r2SCAN+rVV10 run on Mo4SeS2Te5 [Cm, No. 8] finished: volume = 23.2 Å^3/atom
PBEsol run on CdHg2SeTe2 [Imm2, No. 44] finished: volume = 32.4 Å^3/atom
SevenNet-0 (machine-learned potential) run on DyBiV2O8 [I-4m2, No. 119] finished: volume = 14.3 Å^3/atom
SevenNet-0 (machine-learned potential) run on Y8Bi2TeS5 [Immm, No. 71] finished: volume = 24.9 Å^3/atom
MACE-MPA-0+D3(BJ) (machine-learned potential) run on GeBiTe3 [P-31m, No. 162] finished: volume = 32.4 Å^3/atom
HSE06 run on Ba2CaPbTi4O12 [Fmm2, No. 42] finished: volume = 12.5 Å^3/atom
PET-OMAD-S (machine-learned potential) run on Sc4AsSe3 [Cmmm, No. 65] finished: volume = 19.7 Å^3/atom
r2SCAN run on Ti4GeC2Bi [P-6m2] finished: volume = 14.6 Å^3/atom